Q: What does PW91 give for HfNbN2 (Ama2) (remark: doubtful: it includes the strain energy of another functional's geometry)?
A: The formation energy is -1.41 eV/atom.

Q: What does r²SCAN give for δ′-niobium mononitride?
A: The formation energy is -1.13 eV/atom.
Measurements on NbN (phase not stated) find a formation enthalpy of -246.86 kJ/mol (298 K).

Task: estimate the revPBE result for WTiGe2Si2 (No. 5) (remark: doubtful: it includes the strain energy of another functional's geometry).
Answer: formation energy -0.21 eV/atom

Task: estimate the SCAN result for Lu2AlLaO6 (No. 38) (remark: doubtful: it includes the strain energy of another functional's geometry).
Answer: formation energy -3.62 eV/atom